Calculated properties

TiNbMoCo (F4̄3m, No. 216) by DFT (PBEsol) => bulk modulus K 209 GPa
Mg₄Cu₃AgSb₄ (P4̄3m, No. 215) by PET-OMAD-S (machine-learned potential) => bulk modulus K 67 GPa